1. PCl₃(ads) on clean Co(0001), non-dissociative adsorption, θ = 1.19 nm⁻²: vdW-DF2 (remark: the same calculation in r2SCAN+rVV10 missed its lab check; at best metastable, as a reacted form is lower in r2SCAN+rVV10) adsorption energy (negative if bound) -0.95 eV
2. tetragonal (P42/nmc) ZrO₂ co-doped with La on 6.25% and Si on 3.12% of the cation sites, with compensating vacancies on 1.56% of the O sites, 0 GPa, Zr₂₉La₂SiO₆₃ quasirandom supercell, single configuration: DFT (LDA) (remark: not checked against measurements) shortest edge of the pseudocubic cell 5.070 Å, middle edge of the pseudocubic cell 5.070 Å, longest edge of the pseudocubic cell 5.117 Å
3. gallium zinc oxide (amorphous, 5 Ga per 1 Zn), O atom (bonded to 3 Ga; 2.13 Å from the defect) at an O vacancy (charge +2; the missing O was bonded to 4 Ga; nearest metals Ga at 1.9 Å, Ga at 2.1 Å, Ga at 2.2 Å, Ga at 2.4 Å and Ga at 3.6 Å): HSE06 on r2SCAN geometries (remark: such values missed their lab check; a learned potential made the glass) quadrupole coupling C_Q of ¹⁷O 7.60 MHz
4. GaP, chlorine-on-phosphorus substitution (Cl_P), charge state +2, free-carrier scattering neglected, defect concentration 1 × 10²⁰ cm⁻³: PBEsol (partly with r2SCAN force constants) + T-matrix and Boltzmann transport (remark: the same calculation in r2SCAN missed its lab check on dopants that give free carriers) lattice thermal conductivity at 300 K (with only the defect's mass change) 96.3 W/(m K)
5. amorphous multicomponent oxide with In, Ga and Zn cations in a mole ratio of 5:1:3, In atom (bonded to 5 O; 3.89 Å from the defect) at an O vacancy holding two H (charge 0; as two H on metals; the missing O was bonded to 3 In and 1 Zn; nearest metals In at 2.0 Å, In at 2.5 Å, Zn at 2.5 Å, In at 2.7 Å and In at 2.8 Å): DFT-r2SCAN (remark: such values missed their lab check, which had only other elements; a learned potential made the glass; includes a lasting rearrangement of the glass) quadrupole coupling C_Q of ¹¹⁵In 237 MHz, field-gradient asymmetry η 0.21
6. PSG with a cation fraction P/(P + Si) of 1/9 (model Si₃₂P₄O₇₄), one Kr atom, bottleneck geometry for a single cell: centre to nearest atom of the empty glass 2.29 Å, ring composition 9 Si, 1 P and 10 O, shortest guest–glass separation Kr···O 2.78 Å: r2SCAN+rVV10 (remark: not checked against measurements; the glass is a bond-switching model) barrier to permeation (highest point of the easiest path through the glass, relative to the free gas) 1.52 eV, barrier to diffusion (highest point of the easiest path through the glass, relative to the lowest site) 1.52 eV, zero-point correction to the barrier to permeation 0.02 eV
7. Ru(C₂H₄)F₄ on Ru(0001): optB88-vdW//rev-vdW-DF2 (remark: the same calculation in rev-vdW-DF2 missed its lab check; some starts fell apart, so it may be short-lived) formation energy (against Ru(s), CH4(g), HF(g) and H2(g)) 0.70 eV
8. amorphous multicomponent oxide with In, Ga and Zn cations in a mole ratio of 4:1:1, In atom (bonded to 5 O; to 6 O without the defect; 2.65 Å from the defect) at an O vacancy holding one H (charge +1; as H on metal; the missing O was bonded to 3 In and 1 Ga; nearest metals In at 2.1 Å, Ga at 2.2 Å, In at 2.3 Å, In at 2.7 Å and Zn at 3.0 Å): LAK on r2SCAN geometries (remark: such values missed their lab check, which had only other elements; a learned potential made the glass) quadrupole coupling C_Q of ¹¹⁵In -232 MHz
9. vacancy-compensated N-doped HfO₂ (monoclinic, P21/c) with 3.12% N on anion sites and 1.56% vacancies on O sites, in-plane lattice fixed to that of the (001)-oriented polar phase under +2% biaxial strain, own lowest-energy orientation, Hf₃₂O₆₁N₂ supercell: r2SCAN+rVV10 density 10.114 g/cm³, effective polar phonon frequency 348 cm-1
10. amorphous multicomponent oxide with In, Ga and Zn cations in a mole ratio of 2:2:1, O atom (bonded to 1 In, 1 Ga and 1 Zn; 3.88 Å from the defect) at interstitial H (charge +1; as a hydroxyl; nearest metals In at 2.5 Å, In at 2.7 Å, In at 2.7 Å, In at 2.7 Å and Zn at 2.7 Å): DFT-r2SCAN (remark: such values missed their lab check; a learned potential made the glass; includes a lasting rearrangement of the glass) quadrupole coupling C_Q of ¹⁷O 4.54 MHz, field-gradient asymmetry η 0.30
11. Au on Te's site in free-standing monolayer 2H-MoTe2: dielectric-dependent range-separated hybrid r2SCAN (remark: such values missed their lab check) transition level above valence band (+1/0) 0.67 eV, transition level below conduction band (+1/0) 1.23 eV, transition level relative to the vacuum level (+1/0) -4.73 eV, transition level above valence band (0/-1) 1.29 eV, transition level below conduction band (0/-1) 0.61 eV, transition level relative to the vacuum level (0/-1) -4.11 eV
12. acid dissociation [WO(C₆H₆O₇)(OH)₂] ⇌ [WO₂(C₆H₆O₇)(OH)]⁻ + H⁺ in water, ligand, in any protonation state: citrate: PBE0-D3(BJ)/SMD//B3LYP-D4 with 12 explicit outer waters (remark: the same calculation in ωB97M-V/SMD missed its lab check; the method's mean absolute error on like measurements is 2.2 log units) pKa at 25 °C -0.7
13. the aqueous cleavage of the Sn-O bond of Sn(CH3)(OH)2-OSn(OH)2CH3 (a cluster model of a tin-oxo resist) by oxalic acid, 3 further explicit waters, etchant at 1 mol/L, a path on which the metal first binds the new group: r2SCAN-D4/SMD//B3LYP-D4 (remark: this method missed its lab check; the change with temperature is unreliable; the metal has fewer neighbors than in many solids, so may react far more easily than its film; the metal may hold too few waters; ωB97M-V's barriers on metals are below measured ones; forms with a further bridge, which can be much lower, were left out) log10 of the Eyring rate per bond in s⁻¹ (80 °C, 1 mol/L of etchant) 8.1
14. electron-induced dipolar dissociation of gaseous PbH₂ into H⁻ and PbH⁺: B2GP-PLYP-D3(BJ)//ωB97X-D3(BJ) (remark: not checked against measurements) thermochemical threshold energy at 0 K 8.79 eV
15. cleavage of the Si–Ge bond by aqueous HF₂⁻ in the Si(GeH₃)F₂-GeH₃ cluster model of SiGe, microsolvated by 3 extra waters, 1 mol/L etchant, associative route: r2SCAN-D4/SMD//B3LYP-D4 (remark: this method missed its lab check; B3LYP-D4 and ωB97M-V disagree, so the saddle may be misplaced; ωB97M-V's barriers for Ge and SiGe are far above those from measured etch rates) Gibbs energy barrier at 25 °C (largest rise from the reactants or any minimum reached first) 30.9 kJ/mol, log10 of the Eyring rate per bond in s⁻¹ (25 °C, 1 mol/L of etchant) 7.4
16. clean W(110) surface, MoCl5 adsorbed on a full inhibitor layer of aniline (bound by aniline → C6H6N* + ½ H2; 2.0 per nm²), less one molecule per cell,, surface cell area 1.48 nm², p = 10 Pa: transition-state theory on rev-vdW-DF2//r2SCAN+rVV10 (remark: not checked against measurements; with estimated vibrations) log10 of the equilibrium fractional coverage by the intact molecule, ignoring reactions (400 °C) 0.0
17. reaction MoO2Cl2(g) + 2 NH3(g) → Mo(s) + N2(g) + 2 HCl(g) + 2 H2O(g): rev-vdW-DF2 (remark: this method missed its lab check, putting depositions too far uphill) electronic reaction energy 2.19 eV, reaction free energy with each gas at 1 bar (200 °C) 0.71 eV, reaction free energy with each gas at 1 bar (300 °C) 0.45 eV, reaction free energy with each gas at 1 bar (400 °C) 0.19 eV
18. Si, platinum–sulfur defect pair (Pt_Si–S_Si), charge +2, atom: Si with 3 Si at 2.34 to 2.36 Å and 1 S at 2.35 Å, 2.4 Å from the defect: HSE06 ΔSCF on r2SCAN geometries (remark: such values missed their lab check; one k-point can split like atoms by about 0.3 eV; the frozen core may make Si's shifts 10 to 20% too large) core-level Si 2p binding-energy shift (relative to the perfect crystal) 1.52 eV
19. silicon (space group Fd-3m) substitutionally doped with boron to 7.7×10²⁰ atoms/cm³ (1.56 atomic percent), periodic neutral impurities, r2SCAN lattice of the undoped host, spin-orbit coupling neglected: TASK on r2SCAN geometries (remark: the same calculation in HSE06 missed its lab check) optical effective mass (undoped host with as many holes in rigid bands) 0.332 m_e, unscreened plasma energy (undoped host with as many holes in rigid bands) 1.79 eV
20. amorphous Si3N4 with 4.3 NH2 and 4.3 NH per nm², reaction N-[C3H7Cl2Si]* + HfCl4 → N-HfCl3* + [C3H7Cl2Si]Cl at a full inhibitor layer of trichloro(propyl)silane (bound by Si(nPr)Cl3 + H* → SiC3H7Cl2* + HCl; 2.6 per nm²), 1.16 nm² cell: rev-vdW-DF2//r2SCAN+rVV10 (remark: not checked against measurements; a higher saddle may lie on the way; its edge-sharing tetrahedra may be unusually reactive; one patch of a glass that a learned potential made; the slab has a lower form) transition-state energy (relative to the separated reactants) 2.46 eV, activation barrier (from the adsorbed state) 3.00 eV
21. beta-Ga₂O₃, sulfur–vacancy defect pair (S_O–v_O), charge 0, on the O site with 3 Ga at 1.84 to 1.94 Å, atom: Ga with 2 O at 1.90 to 1.91 Å, 1 S at 2.23 Å and 1 Ga at 2.53 Å, 1.4 Å from the defect: PBEsol ΔSCF on r2SCAN geometries (remark: such values missed their lab check, which had only other elements) core-level Ga 2p binding-energy shift (relative to the same site in the perfect crystal) -0.27 eV, core-level Ga 2p binding-energy shift (relative to the mean over Ga's sites in the perfect crystal) -0.21 eV
22. interstitial O solute at the symmetric tilt grain boundary of θ-CuAl₂ with boundary plane (101) and tilt axis [010], one impurity atom per 0.92 nm²: DFT-PBEsol (remark: not checked against measurements; a lower structure of the clean boundary exists) Rice-Wang change in the work of separation per solute atom (negative if embrittling) (solute left where the cleavage finds it) 0.35 eV
23. the reaction Rh(CH2CHCH2)3* → Rh(CH2CHCH2)2(CH2CHCH)* + H* on Rh(211): optB88-vdW//rev-vdW-DF2 (remark: this method puts whole depositions too far uphill) reaction energy (each species adsorbed separately) -0.45 eV
24. gas-phase reaction [GaMe2I]2 → 2 GaMe2I: a collision-limit estimate on ωB97M(2)//PBE0-D3(BJ) (remark: not checked against measurements) log10 of an upper bound on the high-pressure rate constant in s⁻¹ (200 °C) 8.6, log10 of an upper bound on the high-pressure rate constant in s⁻¹ (300 °C) 10.4, log10 of an upper bound on the high-pressure rate constant in s⁻¹ (400 °C) 11.6
25. c-BN, phosphorus-on-nitrogen substitution (P_N), zero net charge: r2SCAN + T-matrix and Boltzmann transport (remark: this method missed its lab check) lattice thermal conductivity at 300 K (1e17 defects/cm³) 814 W/(m K), lattice thermal conductivity at 300 K (1e18 defects/cm³) 805 W/(m K), lattice thermal conductivity at 300 K (1e19 defects/cm³) 740 W/(m K), lattice thermal conductivity at 300 K (1e20 defects/cm³) 514 W/(m K), lattice thermal conductivity at 300 K (1e21 defects/cm³) 249 W/(m K)
26. Al in Fm-3m, isolated [111] wire in vacuum, 1.58 nm in diameter,, 85 atoms per period: RPBE on rescaled r2SCAN geometries (remark: not checked against measurements) excess energy over the bulk crystal (0 K) 0.241 eV/atom, excess energy per nominal surface area (0 K) 0.92 J/m²
27. OSG (SiCOH) with one methyl group per Si atom (modeled as Si₂₂C₂₂O₃₃H₆₆), one N2 molecule, deepest energy well in a single cell, centered 2.16 Å from the closest atom of the undisturbed matrix, with a closest contact of 2.58 Å between N and H: rev-vdW-DF2 on r2SCAN+rVV10 geometries (remark: not checked against measurements; the glass is a bond-switching model) solution energy (from the free gas, negative if bound) -0.16 eV
28. the gas-phase dissociative electron attachment e⁻ + Se(OH)(OMe) → Se(OH) + OCH3⁻: PBE0-D3(BJ)//ωB97X-D3(BJ) (remark: not checked against measurements) thermochemical threshold energy at 0 K 0.91 eV
29. wurtzite CdS in P63mc, interstitial Ni: DFT-HSE06 (remark: a lower state may be missing; this method missed its lab check on levels) zero phonon line (electron capture at charge +2) 1.79 eV, relaxation energy (electron capture at charge +2) 0.51 eV, mean phonon energy (electron capture at charge +2) 24 meV, lower bound on the Huang Rhys factor (electron capture at charge +2) 21.2, classical barrier to nonradiative capture (electron capture at charge +2) 0.81 eV, emission peak if radiative (electron capture at charge +2) 1.29 eV
30. amorphous InGaZnO₄ (a-InGaZnO₄), O atom (bonded to 3 Ga; 2.72 Å from the defect) at an O vacancy (charge 0; the missing O was bonded to 1 In, 1 Ga and 1 Zn; nearest metals Zn at 1.6 Å, Ga at 1.9 Å, In at 1.9 Å, Ga at 2.6 Å and Ga at 3.0 Å): DFT-r2SCAN (remark: not checked against measurements; a learned potential made the glass; with the core hole its sign may differ) initial-state O 1s binding-energy shift (relative to its element's mean in the defect-free film) 0.06 eV, initial-state O 1s binding-energy shift (relative to the same atom without the defect) 0.01 eV
31. clean (111) face of CoSi₂ exposing a Si-Co-Si triple layer, full inhibitor layer of (dimethylamino)trimethylsilane (bound by SiMe3(NMe2) → SiC5H14N* + H*), A = 1.10 nm², θ = 2.7 molecules nm⁻²: r2SCAN+rVV10 work function 3.86 eV
32. one V atom on free-standing pristine monolayer 1H-WSe2: RPBE on r2SCAN+rVV10 geometries (remark: not checked against measurements; the top is a crossing of two electronic states; a trap on the path costs more to leave; assumes that the spin changes freely) barrier to pass through the sheet from where it lands 1.20 eV